Calculated properties

## pre-reactive complex of the gas-phase protonolysis reaction Nb(N(CH3)2)5 + N2H4 -> Nb(N(CH3)2)4(NH2NH) + HN(CH3)2, multiplicity = 1
ωB97X-D3(BJ) results
Nb-N distance (bond that the reaction breaks): 2.07 Å
Nb-N Mayer bond order (bond that the reaction breaks): 0.81
H-N distance (bond that the reaction breaks): 1.01 Å
H-N Mayer bond order (bond that the reaction breaks): 0.97
Nb-N distance (bond that the reaction forms): 2.48 Å
Nb-N Mayer bond order (bond that the reaction forms): 0.42

## a-InGaO (In:Ga = 1:5), O atom (bonded to 4 Ga at 1.91 to 2.07 Å), pristine structure from quench run 7
HSE06 on r²SCAN geometries results
remark: such values missed their lab check; a learned potential made the glass
quadrupole coupling C_Q of ¹⁷O: 3.01 MHz